Simulation summary

At the MACE-MPA-0 (machine-learned potential) level, YLuZr2O7 (Imma) shows an incompressibility of 167 GPa.